First-principles data

## InPd3Ti (space group C2/m)
r2SCAN results
nearest neighbours (Ti–Pd): 2.62 Å
nearest neighbours (Pd–Pd): 2.71 Å
nearest neighbours (Pd–In): 2.74 Å

## H12N6NiO4 (space group C2/m)
r2SCAN+U+rVV10 results
nearest neighbours (N–H): 1.02 Å
nearest neighbours (O–N): 1.24 Å
nearest neighbours (Ni–N): 2.10 Å

## ordered Ga0.8Al0.2 (space group P4/mmm)
r2SCAN results
nearest neighbours (Ga–Ga): 2.60 Å
nearest neighbours (Ga–Al): 2.72 Å

## Cr5CoRh6 (space group Immm)
r2SCAN results
nearest neighbours (Co–Rh): 2.60 Å
nearest neighbours (Cr–Rh): 2.61 Å

## In3Mg3Sn2 (space group Pmmm)
r2SCAN results
nearest neighbours (Mg–Sn): 3.15 Å
nearest neighbours (Mg–In): 3.16 Å
nearest neighbours (In–In): 3.27 Å

## C11H7BF9N3 (space group P2_1)
r2SCAN+rVV10 results
nearest neighbours (C–H): 1.08 Å
nearest neighbours (C–N): 1.30 Å
nearest neighbours (C–F): 1.33 Å
nearest neighbours (C–C): 1.38 Å
nearest neighbours (B–F): 1.39 Å

## Au2Hg3Sc3 (space group P-62m)
r2SCAN results
nearest neighbours (Sc–Au): 2.83 Å
nearest neighbours (Au–Hg): 2.95 Å

## Br3CoLi (space group Ama2)
r2SCAN+U+rVV10 results
nearest neighbours (Co–Br): 2.38 Å
nearest neighbours (Li–Br): 2.64 Å